Within r2SCAN+rVV10, C6H22CuN4O8 (P-1) is found to have an effective density of valence states at 300 K of 1e+21 per cm³, a distance to the next valence band of its spin of 0.98 eV and a distance to the valence top of the other spin of 0.49 eV. Within r2SCAN+U, Bi17W3O33 (No. 1) is found to have a volume of 16.1 Å³ per atom.